First-principles data

TiAu₄ (space group C2/m), As replacing Au, sublattice concentration 1/24 | vdW-DF-cx (remark: doubtful: it includes the strain energy of another functional's geometry) | substitution energy: 1.1 eV
NaRhS₂ (space group P3̄m1), (112̄0) face, film thickness 5.4 Å | HSE06 hybrid DFT | electron affinity: 4.8 eV
NbWS₃Se (space group P3m1), P replacing Se (site 1 of 2), P doping level: 12.5% | r²SCAN+rVV10 | lattice constant a: 3.288 Å | lattice constant c: 24.90 Å | mean distance from the doped site to its 3 nearest neighbours: 2.420 Å | change in volume per atom: -0.101 %
Zr₃Pt₂AuAl₃ (space group P6̄2m) | DFT (PBEsol) | formation energy: -0.9 eV/atom
Mg₂ZnS₂Se (space group Cmc2₁), (100) face, film thickness 11.9 Å | r2SCAN meta-GGA | ionization potential: 6.2 eV
CaZnSbH (space group R3̄m), Te replacing Sb, sublattice concentration 1/8 | SOGGA | substitution energy: 0.0 eV
Nb2Si (space group I4/mcm), (101) surface, 3.9 Å film | DFT (PBEsol) | calculated band gap: 0.0 eV
Pt7Cu (space group Fm-3m), Sb substituting for Pt (next to 2 Cu and 10 Pt), 1 in 28 | SOGGA (remark: doubtful: it includes the strain energy of another functional's geometry) | substitution energy: -0.7 eV
WIr₂Co (space group Amm2) | PBEsol+DMFT | largest lasting moment of a d shell in the paramagnet: 0.314 μB | largest instantaneous moment of a d shell: 1.491 μB
YAuCuSi₂, (100)-oriented film, film thickness ~10 Å | HSE06 hybrid DFT | calculated band gap: 0.0 eV
VGeO₄ (space group I4₁md), (110) face, film thickness 6.6 Å | WC | electron affinity: 5.3 eV
ordered Ba₀.₅Ca₀.₅AgAs (space group P3̄m1) | DFT (PBEsol) | formation energy: -0.8 eV/atom
L10 PdHg, Au replacing Pd, Au doping level: 10% | WC | density of states within about 0.4 eV of the Fermi level: 0.315 states/eV per atom
ZnIr₂Sn₂ (space group P3̄m1), (0001) face, film thickness 11.0 Å | DFT (PBEsol) | density of states within about 0.2 eV of the Fermi level: 0.408 states/eV per atom
BaHfSe₃ (space group Cmcm) | DFT-LDA | calculated band gap: 0.2 eV
Ta₃NbMoS₁₀ (space group Cm), Cl replacing S (site 7 of 10), sublattice concentration 1/30 | PET-OMAD-S (machine-learned potential) (remark: doubtful: it includes the strain energy of another functional's geometry) | substitution energy: -0.6 eV